{"compound": "Mg3HfPd4", "space_group": "P4/mmm", "method": "r²SCAN", "formation energy [eV per atom]": -0.7}
{"compound": "InGaAl2P2Sb2", "space_group": "Pm", "method": "LAK", "volume [Å³ per atom]": 27}